Simulation summary

Q: What does PBE give for SnGe₃HfSiN₈ (space group Pm) (+0.75% strain applied along the [100] axis)?
A: The conduction-band effective mass is 0.27 mₑ.